Q: What does r2SCAN+rVV10 give for ThSnF8 (#25)?
A: The density is 5.54 g/cm³, the energy above competing phases is 87 meV/atom and the cohesive energy is 5.17 eV/atom.

Task: estimate the PBEsol result for Rh14Cu6Sn9 (#12).
Answer: energy of formation -0.35 eV/atom

Q: What does r2SCAN give for SrGa2B2O7 (#63)?
A: The net moment is 0.00 μB/atom.

Q: What does r2SCAN give for LaPdGeSi2 (#107)?
A: The density is 6.51 g/cm³, the energy above competing phases is 37 meV/atom, the cohesive energy is 4.95 eV/atom and the states at Fermi level is 0.22 per eV per atom.

Q: What does our DFT code (PBE) give for the Pt(111) surface under −2% strain at 170 °C and 1000 Pa?
A: The lowest exchange energy with the second layer is 0.00 eV, the barrier of O + H is 0.97 eV, the barrier of OH + H is 0.22 eV and the log10 of the cleaning time in seconds is -2.07.

Task: estimate the r2SCAN result for Cs6Zn2O5 (#8).
Answer: energy of formation -1.37 eV/atom

Task: estimate the VASP (PBE-D3) result for SiGeO4 with the STF topology at 375 K and 6 bar (10% SF6 in N2).
Answer: selectivity 252

Task: estimate the r2SCAN result for LuBi3(AsO4)4 (#115).
Answer: hole self-trapping energy 0.10 eV and depth of the self-trapped hole's level 1.09 eV